First-principles data

We ran r²SCAN+rVV10 on 1T-HfS₂ monolayer, free-standing, with adjacent upper-face and lower-face S vacancies at minimum separation and one Zn atom (most stable binding configuration) (remark: the spin state depends on the k-mesh) and found that its Hirshfeld moment on Zn is 0.13 Bohr magnetons and its net magnetic moment (spin) is 0.0 Bohr magnetons.